First-principles data

Zr3HfSe2Te6 (P2/m, no. 10)
functional: HSE06
density of states within about 0.4 eV of the Fermi level: 0.113 states/eV per atom

Ti3ZrC3 (Cmcm, no. 63)
functional: BLYP
density of states within about 0.4 eV of the Fermi level: 0.469 states/eV per atom

Fe2PdPtTe8 (C2/m, no. 12), +1% biaxial strain in the (001) plane
functional: PBEsol
density of states within about 0.4 eV of the Fermi level: 0.731 states/eV per atom
spin polarisation near the Fermi level: -39.35 %
largest spin moment on one atom: 1.014 μB
energy relative to the unstrained cell: 1.115 meV/atom
mean in-plane stress, positive in tension: 0.867 GPa

NiVO4 (Imma), -1.2% biaxial strain in the (001) plane
functional: PBEsol
density of states within about 0.4 eV of the Fermi level: 0.498 states/eV per atom
largest spin moment on one atom: 0.000 μB

VMoB3 (Cmcm, no. 63)
functional: r2SCAN
density of states within about 0.4 eV of the Fermi level: 0.365 states/eV per atom
energy relative to the C2/m order: 44.00 meV/atom

Ba3Ag3Cd2InGe6 (F222, no. 22)
functional: PBEsol
density of states within about 0.4 eV of the Fermi level: 0.267 states/eV per atom

Hf3Ta4N7 (C2/m, no. 12)
functional: vdW-DF-C09
density of states within about 0.4 eV of the Fermi level: 0.292 states/eV per atom

Ag4IrNiAl6 (P4mm, no. 99)
functional: r2SCAN
density of states within about 0.4 eV of the Fermi level: 0.299 states/eV per atom

K2VBr6 (Fm-3m, no. 225), no spin
functional: PBEsol
density of states within about 0.4 eV of the Fermi level: 0.804 states/eV per atom
energy relative to the ferromagnetic start: 213.1 meV per V atom

Mo10Si6C (P-31m, no. 162)
functional: PBEsol
density of states within about 0.4 eV of the Fermi level: 0.777 states/eV per atom

BaFeNiP2 (F222)
functional: MGGAC
density of states within about 0.4 eV of the Fermi level: 0.506 states/eV per atom
largest spin moment on one atom: 2.370 μB

Al7P2As3Bi2 (R3m, no. 160)
functional: PBEsol
density of states within about 0.4 eV of the Fermi level: 0.095 states/eV per atom